Calculations on a B_i center in monoclinic HfO2 (total magnetic moment 1 μB for q = 0 and 0 μB for q = -1) with HISS + one-dimensional multiphonon theory with HSE06 coupling (remark: one charge is never the lowest (negative U); one vibration describes it poorly; near or past the s-wave limit, so it only shows fast capture; such values missed their lab check badly, and real capture can be far faster) yield an electron-capture cross section of the 0 charge state at 300 K, direct multiphonon process of 1.9e-13 cm².